Simulation summary

- Ge (germanium), Bi–P complex (Bi_{Ge}–P_{Ge}), at the measured lattice, charge +1, spin 1/2, about Cs symmetry, nucleus: Ge with 4 Ge at 2.43 to 2.44 Å, 3.76 Å from the atom with the most spin, mean of 2 alike: HSE06 hybrid DFT (remark: this charge is never the stable one; rough, as it's sensitive to the k-mesh; the isotropic part lacks core polarization) isotropic ⁷³Ge hyperfine constant -9.97 MHz, ⁷³Ge dipolar hyperfine constant T (A∥ = a_iso + 2T) -0.27 MHz